Crystal, Symmetry, Theory, Theoretical band-gap energy [eV]
InGaI2, Pmma, HSE06 hybrid DFT, 1.65